Calculated properties

| compound | space group | case | method | conduction-band effective mass [mₑ] |
|---|---|---|---|---|
| ZrF₄ (zirconium tetrafluoride) | Ccce, No. 68 | 2D slab, 1 layer | r2SCAN+D3(BJ) | 2.54 |
| KAuBr₃ | C2/m, No. 12 | - | HSE06 | 0.36 |
| BeZn2STe2 | P63mc | - | SOGGA | 0.16 |
| K₃NbO₂SeS | Cm, No. 8 | - | PBEsol | 1.09 |